Calculated properties

alpha-Al2O3 [R-3c], Ir on Al's site, charge 0, atom: Al with 6 O at 1.84 to 2.02 Å, 2.6 Å from the defect; r²SCAN ΔSCF (remark: such values missed their lab check, which had only other elements); Al 2p core-level shift relative to the perfect crystal: 0.26 eV; initial-state component of the aluminum 2p XPS chemical shift, referenced to the defect-free host: 0.31 eV; final-state contribution to the Al 2p core-level shift relative to the perfect crystal: -0.05 eV